Simulation summary

Compound & Space group & Case & Method & Remark & Result \\
\hline
β-Ga2O3 & C2/m & Ca on Ga's site next to N on O's site, charge +3, spin 1/2, on the O site with 3 Ga at a mean 1.91 Å and the Ga site with 6 O at a mean 2.00 Å, about C1 symmetry, nucleus: Ca with 5 O at 2.13 to 2.33 Å, part of the defect, 3.39 Å from the atom with the most spin & HSE06 hybrid DFT & - & quadrupole coupling eQVzz/h of ⁴³Ca -8.44 MHz; field-gradient asymmetry η 0.37; net spin on the atom (in its Voronoi cell) 0.003 electrons \\
wurtzite aluminum nitride & P6₃mc, hexagonal & Ca substituting for Al (Ca_Al), charge +1, spin 1, about Cs symmetry, nucleus: Ca with 5 N at 2.16 to 2.85 Å, part of the defect, 2.23 Å from the atom with the most spin & r²SCAN on HSE06 geometries & the sign means little, as η is near 1 & quadrupole coupling eQVzz/h of ⁴³Ca -3.15 MHz \\